{"formula": "Al6Zn2Sc3Hf", "sg": "R3m", "xc": "PET-OMAD-S (machine-learned potential)", "shear modulus (Hill average) [GPa]": 66.61, "Young's modulus (Hill average) [GPa]": 161.0, "highest zone-centre vibration of the computed cell [cm⁻¹]": 451.9, "energy of mixing from Sc2ZnAl3 and Hf2ZnAl3 in the R-3m structure [meV/atom]": 8.294, "Poisson's ratio (Hill average)": 0.209, "longitudinal speed of sound in a polycrystal [km/s]": 6.074}
{"formula": "W3Mo", "sg": "P4/mmm", "case": "neutral Mo-on-W antisite (next to 4 Mo and 4 W), 32-atom cell", "xc": "PBEsol", "density of states within about 0.4 eV of the Fermi level [states/eV per atom]": 0.527}
{"formula": "CuFe2Zr3", "sg": "P4/mmm", "xc": "r2SCAN", "lattice constant a [Å]": 3.154, "lattice constant c [Å]": 9.795, "density [g/cm³]": 7.653, "mean distance to the nearest neighbour [Å]": 2.750, "mean distance from Zr to its 13 nearest neighbours [Å]": 2.916}
{"formula": "Pb2NaCsBr6", "sg": "R3", "case": "neutral vacancy on the Na sublattice (V(Na)), 40-atom supercell", "xc": "HSE06", "theoretical widest gap near the Fermi level [eV]": 2.891, "theoretical gap between filled and empty levels [eV]": 0.000}
{"formula": "Pd2CaGeSi", "sg": "I4mm", "case": "Al substitutional on Si (Al(Si)), 1/5 substitution", "xc": "PET-OMAD-S (machine-learned potential)", "substitution energy [eV]": 0.3}
{"formula": "ScCaSb", "sg": "P4/nmm", "xc": "WC", "density of states within about 0.4 eV of the Fermi level [states/eV per atom]": 1.028}
{"formula": "RhMoNbTa", "sg": "F-43m", "case": "neutral Rh-on-Nb antisite defect (Rh(Nb)), 32-atom supercell", "xc": "PBEsol", "density of states within about 0.4 eV of the Fermi level [states/eV per atom]": 0.811}
{"formula": "Ba4Rh2AgAuN2", "sg": "I4/mmm", "xc": "PET-OMat-S (machine-learned potential)", "bulk modulus [GPa]": 56}
{"formula": "ZnCd4STe4", "sg": "Cm", "case": "neutral Zn-on-Cd antisite defect (Zn(Cd)) (site 2 of 4), 30-atom supercell", "xc": "r2SCAN", "theoretical widest gap near the Fermi level [eV]": 1.082, "theoretical gap between filled and empty levels [eV]": 1.082}
{"formula": "RhRuZr4", "sg": "P4/mmm", "case": "neutral Zr-on-Rh antisite defect (Zr(Rh)), 24-atom supercell", "xc": "HSE12s", "density of states within about 0.4 eV of the Fermi level [states/eV per atom]": 0.766}
{"formula": "Hf3Ti7Ga3Sb3", "sg": "P-62m", "case": "neutral Ga-on-Sb antisite, 32-atom cell, from the pure elements", "xc": "PBEsol", "formation energy [eV]": 0.2}
{"formula": "In3AuPd5", "sg": "P63/mcm", "case": "neutral vacancy on the Pd sublattice (V(Pd)) (11-fold site), 36-atom supercell", "xc": "PBEsol", "density of states within about 0.4 eV of the Fermi level [states/eV per atom]": 0.358}
{"formula": "Pd7Pt4Rh", "sg": "P-3m1", "case": "Zn substitutional on Pd (Zn(Pd)) (site 4 of 4), 14.3% Zn substitution", "xc": "PBEsol", "density of states within about 0.4 eV of the Fermi level [states/eV per atom]": 1.371}
{"formula": "CuNi3Co2", "sg": "P-3m1", "case": "neutral vacancy on the Cu sublattice (V(Cu)), 36-atom supercell", "xc": "r2SCAN", "density of states within about 0.4 eV of the Fermi level [states/eV per atom]": 0.955, "spin polarisation near the Fermi level [%]": -70.35, "net spin moment of the cell [μB]": 34.2, "largest spin moment on one atom [μB]": 2.015}
{"formula": "YCs3F6", "sg": "P-1", "case": "neutral interstitial Kr (Kr(i)), 30-atom supercell", "xc": "HSE06", "theoretical widest gap near the Fermi level [eV]": 8.120, "theoretical gap between filled and empty levels [eV]": 8.120}
{"formula": "CaMg2PBi(11-20)", "sg": "P3m1", "case": "4.5 Å thick", "xc": "PBEsol", "surface energy [J/m²]": 0.6}
{"formula": "CuNb3", "sg": "P4/nmm", "case": "neutral vacancy on the Nb sublattice (V(Nb)) (next to 1 Cu and 13 Nb), 32-atom supercell", "xc": "r2SCAN", "density of states within about 0.4 eV of the Fermi level [states/eV per atom]": 0.854}
{"formula": "GaSc3O(1 1 0)", "sg": "Cmcm", "case": "9.5 Å thick", "xc": "r2SCAN", "work function [eV]": 3.1}
{"formula": "CaO3(1 0 0)", "sg": "Aea2", "case": "11.3 Å thick", "xc": "HSE06", "mean distance to the nearest neighbour [Å]": 1.661, "distance between the film's outermost nuclei [Å]": 10.08, "shortest distance between two atoms [Å]": 1.425}
{"formula": "VTaGe", "sg": "P4/nmm", "xc": "PET-OMat-S (machine-learned potential)", "remark": "without LO-TO splitting", "highest zone-center phonon [cm⁻¹]": 313}
{"formula": "Pb3ZnCa5(10-10)", "sg": "P63/mcm", "case": "8.1 Å thick", "xc": "r2SCAN", "work function [eV]": 4.0}
{"formula": "Pb2RuBiO6", "sg": "P21/c", "case": "(001) surface, 8.3 Å film", "xc": "PBEsol", "remark": "not the ground state", "magnetic moment [μB per atom]": 0.3}
{"formula": "Zr5HfN6", "sg": "P-6m2", "xc": "r2SCAN", "density of states within about 0.4 eV of the Fermi level [states/eV per atom]": 0.243}
{"formula": "Al7Ni", "sg": "Fm-3m", "case": "neutral vacancy on the Ni sublattice (V(Ni)), Al-rich limit, 64-atom supercell", "xc": "LDA", "remark": "doubtful: it includes the strain energy of another functional's geometry", "formation energy [eV]": 0.5}
{"formula": "Mg3Sr2BaO6", "sg": "C2", "xc": "PBEsol", "electron effective mass [electron masses]": 0.39}
{"formula": "Sc2YSb3(1 0 0)", "sg": "I4/mmm", "case": "4.2 Å thick", "xc": "r2SCAN+SOC", "electron affinity [eV]": 3.9}
{"formula": "BiAu3Mg2(1 0 1)", "sg": "P4/mmm", "case": "15.8 Å thick", "xc": "rVV10", "work function [eV]": 4.1}
{"formula": "PtSnTiS6", "sg": "Cm", "xc": "r2SCAN+rVV10", "lattice constant a [Å]": 13.28, "lattice constant b [Å]": 3.541, "lattice constant c [Å]": 8.174, "density [g/cm³]": 4.976, "mean distance to the nearest neighbour [Å]": 2.416, "β of the conventional cell [°]": 105.8}
{"formula": "NiPtRhW", "sg": "I-4m2", "case": "neutral Ni-on-W antisite defect (Ni(W)), 32-atom supercell", "xc": "PBEsol", "density of states within about 0.4 eV of the Fermi level [states/eV per atom]": 0.879}
{"formula": "Cu2PSe4", "sg": "I-42m", "case": "(101) surface, 4.8 Å film", "xc": "LDA", "theoretical band gap [eV]": 0.0}
{"formula": "Mg4ZnS4Te", "sg": "Cm", "xc": "HSE06", "theoretical band gap [eV]": 2.2}
{"formula": "Co3RuSc4", "sg": "P4/mmm", "case": "Ta substitutional on Sc (Ta(Sc)) (next to 8 Co), 1/16 substitution", "xc": "r2SCAN", "density of states within about 0.4 eV of the Fermi level [states/eV per atom]": 0.520, "spin polarisation near the Fermi level [%]": -2.42, "largest spin moment on one atom [μB]": 1.079}